Computed values

Compound, Space group, Case, Functional, Specific surface energy [J/m2]
HgZn₂Se₃ (331̄), "Cc, monoclinic", -, r²SCAN, 0.33
SmPd₂Ge (101), "Pnma, orthorhombic", -, r²SCAN, 1.25
CdGeAsP (001), "I2₁2₁2₁, orthorhombic", -, r²SCAN, 0.69
NdAl₂Ge₂ (101̄2), "P3̄m1, trigonal", -, r²SCAN+rVV10, 0.92
tetragonal Na₃PS₄ (001), -, -, r²SCAN, 0.34
CaBi₂O₄ (001), "C2/m, monoclinic", -, r²SCAN+rVV10, 0.39
MgCd2O3, Cmc21, (100) surface, r²SCAN, 1.03
P4O7S, P-1, (11-1) surface, r²SCAN+rVV10, 0.17
Li₃Ni₇P₄ (112), "C2/m, monoclinic", spin-unpolarized, r²SCAN, 1.39
NaSr₃NbO₆ (011̄2), "R3̄c, rhombohedral", -, r²SCAN+rVV10, 1.25
SrAlSi (101̄2), "P6̄m2, hexagonal", -, GGA-PBEsol, 0.98
ordered Mg₀.₂Cd₀.₈S (310), "I4̄, tetragonal", -, r²SCAN+rVV10, 0.78